First-principles data

The reaction O-Si(OEt)3* + H2 → O-SiH(OEt)2* + EtOH (co-reactant's ligand exchange; following O-H* + Si(OEt)4 → O-Si(OEt)3* + EtOH; the grafted Si is bonded to one O of the surface) on hydroxylated α-cristobalite SiO2(101) (single silanols, 4.9 OH/nm²) (1.63 nm² supercell) was studied in transition-state theory on HSE06-D3(BJ)//r2SCAN+rVV10 with a CCSD(T) cluster correction (remark: r2SCAN+rVV10 missed its lab check on barriers), where its log10(r/s⁻¹) per free site from the gas at 1 Torr and 100 °C equals -27.4, its log10(r/s⁻¹) per free site from the gas at 1 Torr and 200 °C equals -20.8, its log10(r/s⁻¹) per free site from the gas at 1 Torr and 300 °C equals -16.5 and its log10(r/s⁻¹) per free site from the gas at 1 Torr and 400 °C equals -13.4.